| Compound | Case | Functional | Remark | Thermodynamic transition level ε(+2/+1) relative to the Si valence band maximum [eV] |
|---|---|---|---|---|
| O vacancy in the interface region of SiO₂ on Si(001), model 2 | 5.2 Å into the amorphous SiO2 from interface 1 | TASK | one site in one model; a metastable level in HSE06; the same calculation in HSE06 missed its lab check | 0.07 |